MgHgZn2S4 [P3m1], P3m1 order with 40% unlike pairs
functional: DFT-PBE
mean atomic volume: 22.5 Å^3/atom